Calculated properties

When Cu<sub>2</sub>Ba<sub>5</sub>S<sub>6</sub> (No. 55) is calculated with r2SCAN+rVV10, the field gradient Vzz (Cu) is 11.7 ×10²¹ V/m², the field gradient's asymmetry (Cu) is 0.19, the quadrupole coupling size (Cu) is 62.2 MHz and the highest NQR line (Cu) is 31.3 MHz.
We ran r2SCAN on Co<sub>15</sub>Fe<sub>2</sub>Zr<sub>2</sub> (No. 166) and found that its states at the Fermi level is 0.76 per eV per atom.
We ran r2SCAN on Sc<sub>5</sub>Si<sub>6</sub> (No. 65) (remark: metallic, and in good metals electrons carry most of the heat) and found that its bulk over shear modulus is 1.53, its longitudinal sound speed is 7.71 km/s, its transverse sound speed is 4.56 km/s, its mean sound speed is 5.05 km/s, its Debye temperature is 576 K and its minimum lattice thermal conductivity is 1.4 W/(m K).
We ran r2SCAN on ScAgAu3 (Cm) and found that its interband ε2 (3 eV) is 12 and its interband ε2 (5 eV) is 7.4.
When Nb<sub>2</sub>MgS<sub>4</sub> (No. 58) is calculated with r2SCAN, the distance to the next valence band is 0.73 eV.
We ran r2SCAN on CuSbSe (No. 62) and found that its bulk over shear modulus is 2.36, its longitudinal sound speed is 3.92 km/s, its transverse sound speed is 2.04 km/s, its mean sound speed is 2.29 km/s, its Debye temperature is 233 K and its minimum lattice thermal conductivity is 0.52 W/(m K).
We ran r2SCAN on SnAuLi<sub>6</sub> (No. 166) and found that its colour CIELAB (L*) is 83, its colour CIELAB (a*) is -2, its colour CIELAB (b*) is 16 and its colour CIELAB (C*) is 16.
We ran r2SCAN shifted to the HSE06 gap on GaCuGeS<sub>4</sub> (No. 82) and found that its refractive index at 589 nm (across c) is 2.79 and its refractive index at 589 nm (along c) is 2.70.
We ran r2SCAN+rVV10 on Cs2CuCl3 (C2/c) and found that its electron effective mass is 0.43 m_e.
We ran r2SCAN+rVV10 on uranyl metaborate (UB<sub>2</sub>O<sub>6</sub>) (No. 15) and found that its bulk modulus is 54 GPa.
We ran r2SCAN on TiCr<sub>2</sub>Na<sub>2</sub>S<sub>6</sub> (No. 12) and found that its elastic constant (C44) is 23.5 GPa, its elastic constant (C55) is 22.2 GPa, its elastic constant (C66) is 49.8 GPa, its elastic constant (C15) is -6.8 GPa, its elastic constant (C25) is 9.7 GPa and its elastic constant (C35) is 0.4 GPa.
When InY<sub>3</sub>O<sub>6</sub> (No. 36) is calculated with r2SCAN, the field gradient Vzz (In) is -13.8 ×10²¹ V/m², the field gradient's asymmetry (In) is 0.12, the quadrupole coupling size (In) is 257 MHz and the highest NQR line (In) is 42.7 MHz.